Crystal	Space group	Theory	Interband contribution to ε_2 at 3 eV	Interband contribution to ε_2 at 5 eV
monoclinic Sr3Mg7Pt4	C2/m, #12	DFT-r2SCAN	6.7	3.1
tetragonal Ca2TaPt4Ge3	P-4m2, #115	DFT-r2SCAN	11	8.4